Q: What does r2SCAN meta-GGA give for heavily Sn-doped 4H-SiC (P6_3mc) with 6.25% substitution on the C sublattice (3.0×10²¹ cm⁻³) (periodic array of neutral dopants, site beside 4 Si (hexagonal), at the undoped r2SCAN lattice, site symmetry 3m, no spin-orbit coupling) (remark: not checked against measurements; another form is close in energy, and other methods may prefer it; the doped cell is a semimetal)?
A: The computed mean energy of the lowest impurity band in the gap (above the valence band edge) is 1.13 eV, the computed bottom of the lowest impurity band in the gap (above the valence band edge) is 0.72 eV, the computed top of the lowest impurity band in the gap (above the valence band edge) is 1.55 eV, the filling of the lowest impurity band in the gap is 100 %, the share on Sn of the lowest impurity band in the gap is 34 % and the share on Sn's neighbors of the lowest impurity band in the gap is 21 %.

Task: estimate the HSE06 on r2SCAN geometries result for Sn-substituted 3C-SiC (F-43m) at a doping level of 1.5×10²¹ atoms/cm³ (3.12% of C lattice positions) (periodic array of neutral dopants, at the undoped r2SCAN lattice, no spin-orbit coupling) (remark: not checked against measurements; the valence band edge is ill-defined).
Answer: computed mean energy of the lowest impurity band in the gap (above the valence band edge) 0.37 eV, computed bottom of the lowest impurity band in the gap (above the valence band edge) 0.37 eV, computed top of the lowest impurity band in the gap (above the valence band edge) 1.08 eV, filling of the lowest impurity band in the gap 100 %, share on Sn of the lowest impurity band in the gap 37 % and share on Sn's neighbors of the lowest impurity band in the gap 22 %